1. bilayer of GaSe-type Ga2SSe (Se-Ga-Ga-S from the bottom) on ZrS2 midway between AbC AbbA and AbC BccB stacking, sites lettered from the bottom, anions in capitals, strained to a common lattice: HSE06-D3(BJ) on r2SCAN+rVV10 geometries (remark: not checked against measurements) dipole potential step (upper vacuum relative to lower vacuum) -171.6 mV
2. a bilayer of GaSe-type GaInS2 (S-Ga-In-S from the bottom) on HfSe2 in AbC AccA stacking, sites lettered from the bottom, anions in capitals, strained to a common lattice: HSE06-D3(BJ) on r2SCAN+rVV10 geometries (remark: not checked against measurements) dipole potential step (upper vacuum relative to lower vacuum) -405.2 mV
3. a bilayer of PtSSe (S-Pt-Se from the bottom) on SnS2 midway between AbC AcB and AbC BaC stacking, sites lettered from the bottom, anions in capitals, strained to a common lattice: rev-vdW-DF2 (remark: not checked against measurements) dipole potential step (upper vacuum relative to lower vacuum) 613.3 mV
4. bilayer of H-WSeTe (Se-W-Te from the bottom) in AbA AbA stacking, sites lettered from the bottom, anions in capitals: rev-vdW-DF2 (remark: not checked against measurements) dipole potential step (upper vacuum relative to lower vacuum) 1268.3 mV
5. antiparallel bilayer of H-WTe2 on SnS2 in AbC CbC stacking, sites lettered from the bottom, anions in capitals, strained to a common lattice: rev-vdW-DF2 (remark: not checked against measurements; rough, as the gap is nearly or fully closed) dipole potential step (upper vacuum relative to lower vacuum) 395.1 mV
6. a bilayer of GaSe-type GaInS2 (S-In-Ga-S from the bottom) on ZrS2 in AbC CaaC stacking, sites lettered from the bottom, anions in capitals, strained to a common lattice: HSE06-D3(BJ) on r2SCAN+rVV10 geometries (remark: not checked against measurements) dipole potential step (upper vacuum relative to lower vacuum) 486.1 mV